DFT results

transition-state theory on ωB97M-V//r2SCAN+rVV10 gives the reaction Ge2H6 → GeH3* + GeH3* (opening one of the surface's Si-O bonds) on dehydrated amorphous SiO₂ with 1.4 free OH groups per nm² and strained, exposed Si atoms (A = 1.45 nm², P = 10 Pa) (remark: r2SCAN+rVV10 missed its lab check on sticking probabilities; one patch of a glass that a learned potential made; the product can fall back, so it assumes a further step that takes 1 s; the slab has a lower form; with estimated vibrations) a log10 of the site-normalised net rate (s⁻¹) at 150 °C, parallel reactions not considered of -11.7, a log10 of the site-normalised net rate (s⁻¹) at 250 °C, parallel reactions not considered of -9.6, a log10 of the site-normalised net rate (s⁻¹) at 350 °C, parallel reactions not considered of -8.5 and a log10 of the site-normalised net rate (s⁻¹) at 450 °C, parallel reactions not considered of -8.9. harmonic transition-state theory on rev-vdW-DF2 predicts that the reaction cyclo[C(CH3)CH2CH2CH2CH]* → cyclo[C(CH3)CH2CH2CHCH]* + H* on Sc/Si-terminated ScSi(010) (axes c < a < b) (remark: this method missed its lab check on barriers; the program warned about an electronic state) has a log10 of the forward rate constant in s⁻¹ at 200 °C of 7.2, a log10 of the forward rate constant in s⁻¹ at 300 °C of 8.1, a log10 of the forward rate constant in s⁻¹ at 400 °C of 8.7, a log₁₀(k_−1/s⁻¹), reverse step, per site with θ = 1 for each reacting adsorbate, T = 300 °C of 4.9 and a reactive sticking coefficient at 300 °C (log10) of -1.5.